## splitting of adsorbed SiHBr2 into adsorbed SiBr2 and one hydrogen adatom on the silicon-terminated (210) face of TiSi (axis lengths b < c < a)
RPBE//rev-vdW-DF2 results
activation energy from the adsorbed reactant: 0.46 eV

## slab model of the monoclinic Hf0.5Zr0.5O2 (-111) surface (P21/c, free-standing, 5 cation layers), alternately stacked Hf and Zr planes, 2 F replacing one O at a coverage of 2 substitution(s) per 44 Å² cell on each face
PBEsol on r²SCAN+rVV10 geometries results
remark: not checked against measurements
surface formation energy (mean of both faces, relative to the crystal and free HF and H2O at 0 K): -0.23 J/m²
relative energy (references: monoclinic P21/c bulk, free HF and free H2O, 0 K): -63.0 meV per cation
E(products) − E(reactants) per O replaced by 2 F when the clean slab reacts with HF and liberates H2O: -1.861 eV
absolute value of the vacuum-level discontinuity across the film: 0.80 eV

## low-density amorphous InGaZnO4 (4.75 g/cm³), Ga atom (bonded to 4 O; 3.75 Å from the defect) at interstitial H (charge +1; as a hydroxyl; nearest metals Zn at 2.4 Å, In at 2.5 Å, Zn at 2.6 Å, Ga at 3.3 Å and Ga at 3.7 Å)
LAK on r²SCAN geometries results
remark: such values missed their lab check; a learned potential made the glass
⁷¹Ga C_Q: 13.2 MHz

## a 4-atom Pd cluster on TiN(111), with a full layer of NH in the places of the next N, unreacted with the surface
RPBE results
remark: the same calculation in r2SCAN+rVV10 missed its lab check; a lower flat form between the capping groups may have been missed; an idealized termination
energy of the heaped or upright form less the flat-lying form: -0.53 eV

## perovskite-type SrTiO3 in which barium replaces 3 of the strontium atoms in 4 formula units, lowest arrangement found, (001) film clamped to the lattice of SrMoO3, space group Pm, pseudocubic axes a ≤ b
PBEsol results
remark: not checked against measurements; for one orientation of the dopants; omits the quantum motion that keeps real SrTiO3 non-polar; includes local shifts around the defects
avg. Ti polar shift ∥ a: 0.073 Å
polar displacement parallel to b averaged over titanium sites: 0.073 Å
average c-axis polar displacement of titanium atoms: 0.111 Å

## the sublimation Mg2(dmamp)2(acac)2(s) → Mg2(dmamp)2(acac)2(g), molecular crystal, space group P-1, 1 formula unit per primitive cell
rev-vdW-DF2 results
remark: this method missed its lab check on differences between like compounds; this functional's sublimation energies depend on the pseudopotentials
static sublimation energy without vibrational contributions: 150.5 kJ mol⁻¹
solid-to-gas enthalpy change at 298 K: 145.5 kJ mol⁻¹
static sublimation energy without molecular relaxation: 161.5 kJ mol⁻¹
energy change upon gas-phase geometry optimization of a molecule extracted from the crystal: -11.0 kJ mol⁻¹

## the reaction CH3N(CH2)CH2* → CH3N(CH)CH2* + H* on Mo(110)
optB88-vdW//rev-vdW-DF2 results
remark: the same calculation in rev-vdW-DF2 missed its lab check
activation energy from the adsorbed reactant: 0.64 eV

## 2,2,6,6-tetramethyl-3,5-heptanedione (enol) adsorbed on Si0.5Ge0.5(100)-(2×1), with one H on each dimer atom, intact molecule, surface coverage 0.41 nm^-2
r²SCAN+rVV10 results
remark: one random arrangement of the alloy; at best metastable, as a reacted form is lower in r2SCAN+rVV10
net charge of the adsorbed species by Bader partitioning: -0.02 e
vacuum energy level shift on adsorption: -0.19 eV

## Si(100)-(2×1), with one Cl on each dimer atom, reaction HfCl4 → HfCl4 (which only trades Cl with the surface, and is left with no bond to it), 1.18 nm² cell
HSE06-D3(BJ)//r²SCAN+rVV10 results
remark: not checked against measurements; a product has no bond to the surface, and might desorb
ΔE_rxn (separated reactants → adsorbed products): -0.42 eV

## α-AlF3 (11-20) surface, reaction Al(CH3)* + F* + CH4(g) → Al(CH3)2* + HF(g) at a top Al atom (originally bonded to 5 F), surface area of 1.39 nm² per cell
r²SCAN+rVV10 results
remark: not checked against measurements; a state may be metastable
reaction energy for uptake of the ligand: 3.47 eV

## Si3N4 (amorphous, 4.3 NH2 + 4.3 NH per nm²), C atom (bonded to 3 H and C) of intact adsorbed MeCHO, areal coverage of 0.86 per square nanometer
r²SCAN ΔSCF on r²SCAN+rVV10 geometries results
remark: its lab check passed, but had no case like this; one small patch, and a learned potential made the glass; the surface is metastable, as it has a lower form; at best metastable, as a reacted form is lower
carbon 1s ionisation energy referred to the adsorbate-free surface's vacuum level after calibration against a single measured line: 289.21 eV

## substitutional hydrogen on an oxygen site, H_O, in amorphous indium gallium zinc oxide (In:Ga:Zn = 10:1:1), q = +1, d(H–Ga) = 1.63 Å, d(H–In) = 2.39 Å, d_min(H···O) = 2.76 Å
r2SCAN results
remark: a learned potential made the glass; this method's wavenumbers just missed their lab check
largest harmonic wavenumber of the hydrogen vibrations: 1556 1/cm
H Bader charge: -0.47 e